DFT results

At the HSEsol level, rhombohedral Mg₂Ga intermetallic (R32, No. 155) (remark: doubtful) shows a density of states within about 0.4 eV of the Fermi level of 0.303 states/eV per atom.